Computed values

Mg2Al2Te2Se3 in P-3m1, No. 164 by HSE06+D3 -> B (HSE06) 42.1 GPa, shear modulus calculated with the HSE06 hybrid functional 24 GPa, HSE06 Young's modulus 60 GPa
FeGe2(112) in I4/mcm, No. 140 by r2SCAN -> γ_surf 1.17 J/m^2